formula & symmetry & functional & result \\
\hline
orthorhombic RuCuZnGa & Pmmm & r2SCAN & Ru 4d orbital occupancy per atom 7.8; centroid of the occupied Ru 4d PDOS (E$_F$ = 0) -2.53 eV; Cu 3d orbital occupancy per atom 9.7; centroid of the occupied Cu 3d PDOS (E$_F$ = 0) -3.69 eV; Zn 3d orbital occupancy per atom 10; centroid of the occupied Zn 3d PDOS (E$_F$ = 0) -7.73 eV \\
monoclinic RbKPoSe$_4$ & Cm & r2SCAN+rVV10 & Rb 4p orbital occupancy per atom 6.0; centroid of the occupied Rb 4p PDOS (E$_{VBM}$ = 0) -10.83 eV; K 3p orbital occupancy per atom 6.0; centroid of the occupied K 3p PDOS (E$_{VBM}$ = 0) -13.89 eV; Po 6p orbital occupancy per atom 3.7; centroid of the occupied Po 6p PDOS (E$_{VBM}$ = 0) -2.63 eV \\
monoclinic Hf$_4$GeSe$_5$ & C2/m & r2SCAN & Hf 5d orbital occupancy per atom 2.9; Ge 4s orbital occupancy per atom 1.3; centroid of the occupied Ge 4s PDOS (E$_F$ = 0) -9.81 eV; Ge 4p orbital occupancy per atom 3.2; centroid of the occupied Ge 4p PDOS (E$_F$ = 0) -3.39 eV; Se 4p orbital occupancy per atom 4.5 \\
Ce2Sb & I4/mmm & r2SCAN+rVV10 & Sb 5p orbital occupancy per atom 3.6; centroid of the occupied Sb 5p PDOS (E$_F$ = 0) -2.59 eV \\
La2NiRh3Sb4 & P-4m2 & r2SCAN & La 5d orbital occupancy per atom 2.2; centroid of the occupied La 5d PDOS (E$_F$ = 0) -2.43 eV; La 4f orbital occupancy per atom 0.2; centroid of the occupied La 4f PDOS (E$_F$ = 0) -1.68 eV; Ni 3d orbital occupancy per atom 8.9; centroid of the occupied Ni 3d PDOS (E$_F$ = 0) -1.56 eV \\
cubic Lu$_3$TlC & Pm$\bar{3}$m & r2SCAN & Lu 5d orbital occupancy per atom 2.0; Lu 4f orbital occupancy per atom 14; centroid of the occupied Lu 4f PDOS (E$_F$ = 0) -4.76 eV; Tl 6s orbital occupancy per atom 1.2; centroid of the occupied Tl 6s PDOS (E$_F$ = 0) -6.96 eV; Tl 6p orbital occupancy per atom 2.6 \\
hexagonal Hf$_3$Pd$_2$Zn$_3$ & P$\bar{6}$2m & r2SCAN & Hf 5d orbital occupancy per atom 3.2; centroid of the occupied Hf 5d PDOS (E$_F$ = 0) -2.48 eV; Pd 4d orbital occupancy per atom 9.1; centroid of the occupied Pd 4d PDOS (E$_F$ = 0) -4.48 eV; Zn 3d orbital occupancy per atom 9.9; centroid of the occupied Zn 3d PDOS (E$_F$ = 0) -7.31 eV \\
rhombohedral ZnAlAsS & R3m & r2SCAN & Zn 3d orbital occupancy per atom 10; centroid of the occupied Zn 3d PDOS (E$_{VBM}$ = 0) -6.85 eV; Al 3p orbital occupancy per atom 1.7; As 4s orbital occupancy per atom 1.5; centroid of the occupied As 4s PDOS (E$_{VBM}$ = 0) -10.59 eV; As 4p orbital occupancy per atom 4.1 \\
Mn(BF4)F & C2/c & r2SCAN+U & Mn 3d orbital occupancy per atom 5.1; centroid of the occupied Mn 3d PDOS (E$_{VBM}$ = 0) -1.89 eV; B 2p orbital occupancy per atom 0.8; centroid of the occupied B 2p PDOS (E$_{VBM}$ = 0) -7.78 eV; F 2p orbital occupancy per atom 5.6; centroid of the occupied F 2p PDOS (E$_{VBM}$ = 0) -5.09 eV \\
rhombohedral CsKGa$_2$Cl$_8$ & R$\bar{3}$ & r2SCAN+rVV10 & Cs 5p orbital occupancy per atom 6.0; centroid of the occupied Cs 5p PDOS (E$_{VBM}$ = 0) -5.42 eV; K 3p orbital occupancy per atom 6.0; centroid of the occupied K 3p PDOS (E$_{VBM}$ = 0) -10.89 eV; Ga 4s orbital occupancy per atom 0.8; centroid of the occupied Ga 4s PDOS (E$_{VBM}$ = 0) -7.25 eV \\
monoclinic Ga$_4$SnO$_8$ & C2/m & r2SCAN & Sn 5p orbital occupancy per atom 0.9; centroid of the occupied Sn 5p PDOS (E$_{VBM}$ = 0) -3.69 eV; O 2p orbital occupancy per atom 5.0; centroid of the occupied O 2p PDOS (E$_{VBM}$ = 0) -2.35 eV \\
tetragonal Sr$_2$Eu$_2$P$_2$O & I4/mmm & r2SCAN+rVV10 & Eu 5d orbital occupancy per atom 1.5; centroid of the occupied Eu 5d PDOS (E$_F$ = 0) -4.15 eV; Eu 4f orbital occupancy per atom 6.8; centroid of the occupied Eu 4f PDOS (E$_F$ = 0) -0.45 eV; P 3p orbital occupancy per atom 4.4; centroid of the occupied P 3p PDOS (E$_F$ = 0) -2.72 eV \\
monoclinic Gd$_4$TiO$_4$Se$_4$ & C2/m & r2SCAN & O 2p orbital occupancy per atom 4.8; centroid of the occupied O 2p PDOS (E$_{VBM}$ = 0) -3.72 eV; Se 4p orbital occupancy per atom 4.7; centroid of the occupied Se 4p PDOS (E$_{VBM}$ = 0) -1.71 eV \\
orthorhombic CHCuN$_7$ & P2$_1$2$_1$2$_1$ & r2SCAN+rVV10 & H 1s orbital occupancy per atom 0.7; centroid of the occupied H 1s PDOS (E$_{VBM}$ = 0) -7.71 eV \\
Y2Pt2Al & C2/c & r2SCAN & Y 4d orbital occupancy per atom 2.0; centroid of the occupied Y 4d PDOS (E$_F$ = 0) -2.66 eV; Pt 5d orbital occupancy per atom 9.0; centroid of the occupied Pt 5d PDOS (E$_F$ = 0) -3.92 eV; Al 3p orbital occupancy per atom 2.4; centroid of the occupied Al 3p PDOS (E$_F$ = 0) -2.95 eV \\
trigonal Ba$_3$Lu$_2$UO$_9$ & P$\bar{3}$m1 & r2SCAN & U 6d orbital occupancy per atom 1.8; centroid of the occupied U 6d PDOS (E$_{VBM}$ = 0) -3.62 eV; U 5f orbital occupancy per atom 2.5; centroid of the occupied U 5f PDOS (E$_{VBM}$ = 0) -2.39 eV; O 2p orbital occupancy per atom 4.9; centroid of the occupied O 2p PDOS (E$_{VBM}$ = 0) -2.09 eV \\
orthorhombic Sr$_2$GaSn$_3$ & Pmm2 & r2SCAN & Sn 5p orbital occupancy per atom 3.1; centroid of the occupied Sn 5p PDOS (E$_F$ = 0) -2.47 eV \\
YbAgF4 & I4/mcm & r2SCAN & F 2p orbital occupancy per atom 5.6; centroid of the occupied F 2p PDOS (E$_{VBM}$ = 0) -4.14 eV \\
Rb2SrPbCl6 & P21/c & r2SCAN+rVV10 & Rb 4p orbital occupancy per atom 6.0; centroid of the occupied Rb 4p PDOS (E$_{VBM}$ = 0) -8.92 eV; Pb 6s orbital occupancy per atom 2.0; centroid of the occupied Pb 6s PDOS (E$_{VBM}$ = 0) -5.57 eV; Pb 6p orbital occupancy per atom 1.2; Cl 3p orbital occupancy per atom 5.7 \\
hexagonal BaTaSe$_3$ & P6$_3$/mmc & r2SCAN+rVV10 & Ba 5p orbital occupancy per atom 6.0; centroid of the occupied Ba 5p PDOS (E$_F$ = 0) -14.40 eV; Ta 5d orbital occupancy per atom 3.8; Se 4p orbital occupancy per atom 4.8; centroid of the occupied Se 4p PDOS (E$_F$ = 0) -3.75 eV \\
orthorhombic La$_6$Co$_2$In & Immm & r2SCAN & La 5d orbital occupancy per atom 2.3; centroid of the occupied La 5d PDOS (E$_F$ = 0) -1.37 eV; La 4f orbital occupancy per atom 0.2; centroid of the occupied La 4f PDOS (E$_F$ = 0) -1.16 eV; Co 3d orbital occupancy per atom 7.9; centroid of the occupied Co 3d PDOS (E$_F$ = 0) -1.54 eV \\
PtTe2F & C2/m & r2SCAN+rVV10 & Pt 5d orbital occupancy per atom 8.9; centroid of the occupied Pt 5d PDOS (E$_{VBM}$ = 0) -3.84 eV; Te 5s orbital occupancy per atom 1.9; centroid of the occupied Te 5s PDOS (E$_{VBM}$ = 0) -11.42 eV; Te 5p orbital occupancy per atom 3.7; centroid of the occupied Te 5p PDOS (E$_{VBM}$ = 0) -3.40 eV \\
BaCo4InO7 & P1 & r2SCAN+U & Ba 5p orbital occupancy per atom 5.9; centroid of the occupied Ba 5p PDOS (E$_{VBM}$ = 0) -12.09 eV; Co 3d orbital occupancy per atom 7.1; centroid of the occupied Co 3d PDOS (E$_{VBM}$ = 0) -3.32 eV; In 5s orbital occupancy per atom 0.5; centroid of the occupied In 5s PDOS (E$_{VBM}$ = 0) -5.95 eV \\
monoclinic AgAuTe$_4$ & P2/c & r2SCAN+rVV10 & Ag 4d orbital occupancy per atom 9.8; centroid of the occupied Ag 4d PDOS (E$_F$ = 0) -4.41 eV; Au 5d orbital occupancy per atom 9.5; centroid of the occupied Au 5d PDOS (E$_F$ = 0) -5.08 eV; Te 5s orbital occupancy per atom 1.9; centroid of the occupied Te 5s PDOS (E$_F$ = 0) -11.60 eV \\